calcium palladium hydride (Ca2PdH4) (space group I4/mmm, #139), Cu_i (q = 0) defect, 35-atom simulation cell by HSE06 -> calculated gap between filled and empty levels 0.000 eV
Hf2Ir2CoNiAl2 (space group P-4m2), Ga substituting for Al, 25% Ga by PBEsol -> density of states within about 0.4 eV of the Fermi level 0.531 states/eV per atom, spin polarisation near the Fermi level 9.85 %, net spin moment of the cell 2.153 μB, largest spin moment on one atom 1.026 μB
CsRb3Pb4Br12 (space group Im-3m) by PBEsol (remark: doubtful: the cell and its end members may not have kept one structure) -> energy of mixing from CsPbBr3 and RbPbBr3 in the Pm-3m structure -0.031 meV/atom
Ti (space group P6/mmm, #191), Rh_Ti defect (11-fold site), 1 out of 36 by HSE06 -> substitution energy -1.32 eV
HgTeCl (space group P-1, #2) by rVV10 -> bulk modulus 24 GPa
hafnium titanium carbide (Hf5Ti2C7) (space group P-1, #2), B_C defect (site 2 of 4), 1 out of 14 by HSE06 -> density of states within about 0.4 eV of the Fermi level 0.132 states/eV per atom
Ga2Al3P3Sb2 (space group Imm2), (010) surface, 10.1 Å film by r2SCAN+SOC (remark: doubtful: it includes the strain energy of another functional's geometry) -> surface energy 0.86 J/m2
K2MoO3S (space group C2/m, #12), V_S (q = 0) defect, 28-atom simulation cell by WC -> calculated gap between filled and empty levels 1.100 eV
HfZr2S5Te (space group P1) by HSE06+D3 -> volume 25.0 Å³/atom
scandium aluminum nitride (ScAlN2) (space group P2/m, #10), V_Sc (q = 0) defect (site 2 of 3), 32-atom simulation cell by r2SCAN -> mean outward shift of the defect site's first shell of neighbours 0.057 Å, largest shift of a host atom 0.103 Å
V4SnC2Se (space group P-6m2), P substituting for C, 1 in 8 by r2SCAN -> substitution energy 0.43 eV
CuC4NH3I (space group P-1, #2), free-standing 2D crystal, layer count 2 by mBEEF -> electron affinity 3.70 eV
intermetallic CaLa2Zn (space group P4/mmm, #123) by r2SCAN -> lattice constant a 3.872 Å, lattice constant c 9.077 Å
ilmenite-type ZnSiO3 (space group R-3, #148), Ta_Zn defect, 1 out of 8 by LDA (remark: doubtful: it includes the strain energy of another functional's geometry) -> substitution energy 3.18 eV
InGaNAs (space group Cm, #8), (010) slab, 7.4 Å thick film by HSE06 -> calculated smallest direct gap 0.570 eV
Al5P3As2 (space group Cm, #8), (010) slab, 5.9 Å thick film by PBEsol -> ionization energy 5.51 eV
Sr4Pd8Bi3Sb (space group Fmm2) by PET-OMat-S (machine-learned potential) -> bulk modulus 38 GPa
Ni4Bi2Sb2As3P (space group P1, #1) by PET-OMat-S (machine-learned potential) -> volume 18.7 Å³/atom
Hf2Zr3S7Se3 (space group Cm, #8), free-standing 2D crystal, layer count 2 by HSE06+D3 -> calculated band gap 1.50 eV
Ru6GeSi5 (space group Pmmm, #47), Mn_Ru defect (14-fold site), 1 out of 12 by r2SCAN -> lattice constant a 2.916 Å, lattice constant b 5.839 Å, lattice constant c 8.759 Å, mean distance from the doped site to its 14 nearest neighbours 2.667 Å, change in volume per atom -1.126 %
UPdGa (space group P-62m), (10-10) surface, 17.6 Å film by PBEsol -> mean distance to the nearest neighbour 2.685 Å, distance between the film's outermost nuclei 16.06 Å, shortest distance between two atoms 2.575 Å
yttrium sulfide (Y5S6) (space group C2/m, #12), V_Y (q = 0) defect (site 3 of 3), 33-atom simulation cell by r2SCAN+SOC -> density of states within about 0.4 eV of the Fermi level 0.292 states/eV per atom
yttrium copper silicide (YCuSi) (space group P63/mmc, #194), Sc_Y defect, 1 out of 8 by r2SCAN -> substitution energy 0.44 eV
HfV2SnS8 (space group Pm), sheet, 1 layer by r2SCAN -> net moment 0.17 μB/atom
ZnCdHgS3 (space group Cc) by PBEsol -> bulk modulus 66 GPa
intermetallic W2IrCo (space group P4/mmm, #123), Co_Ir (q = 0) defect, 32-atom simulation cell by r2SCAN -> density of states within about 0.4 eV of the Fermi level 0.546 states/eV per atom
BaMg2Ge2 (space group I4/mmm), (100) surface, 6.9 Å film by PBEsol -> surface energy 0.95 J/m2
intermetallic Ti2Bi (space group I4/mmm, #139), Pb_Bi defect, 1 out of 10 by LDA (remark: doubtful: it includes the strain energy of another functional's geometry) -> substitution energy 0.41 eV
intermetallic SrCo2Ga9 (space group P6/mmm, #191), Fe_Co defect, 1 out of 4 by r2SCAN -> lattice constant a 7.848 Å, lattice constant c 3.849 Å, mean distance from the doped site to its 3 nearest neighbours 2.267 Å, change in volume per atom 0.177 %
C40 CrSi2 (space group P6222), Cd substituting for Si, 1 in 18 by r2SCAN+rVV10 -> net spin moment of the cell 2 μB, largest spin moment on one atom 0.846 μB
lead tin telluride (PbSnTe2) (space group R3m, #160), (11-20) slab, 6.6 Å thick film by HSE06 -> mean distance to the nearest neighbour 2.955 Å, distance between the film's outermost nuclei 4.482 Å, shortest distance between two atoms 2.901 Å
silver cobalt fluoride (AgCoF4) (space group Cmmm, #65), (010) slab, 10.9 Å thick film by PBEsol (remark: not the ground state) -> net moment 0.64 μB/atom